{"compound": "GePbSe₂Sn₂Te₂", "space_group": "Pm", "method": "optB86b-vdW", "directionally averaged hole effective mass (harmonic mean) [m0]": 0.256}
{"compound": "MoN₃Sc", "space_group": "Ama2", "method": "r2SCAN", "directionally averaged hole effective mass (harmonic mean) [m0]": 0.727}
{"compound": "Ba₂HfSe₄", "space_group": "I4/mmm", "method": "r2SCAN", "directionally averaged hole effective mass (harmonic mean) [m0]": 0.766}
{"compound": "ordered RbBr₀.₇₅I₀.₂₅", "space_group": "Cmmm", "method": "r2SCAN", "remark": "doubtful", "directionally averaged hole effective mass (harmonic mean) [m0]": 1.840}
{"compound": "LiTaN2", "space_group": "R-3m", "method": "LDA", "remark": "doubtful", "directionally averaged hole effective mass (harmonic mean) [m0]": 0.780}
{"compound": "O₆Pd₂Zr", "space_group": "P3̄1m", "method": "WC", "directionally averaged hole effective mass (harmonic mean) [m0]": 1.394}
{"compound": "NiPtBr6", "space_group": "R-3", "method": "TASK", "remark": "not the ground state", "directionally averaged hole effective mass (harmonic mean) [m0]": 1.964, "maximum spin magnetic moment on a single atom [μ_B]": 1.486}
{"compound": "KLaO₆Sn₂", "space_group": "Imm2", "method": "LDA", "directionally averaged hole effective mass (harmonic mean) [m0]": 1.763}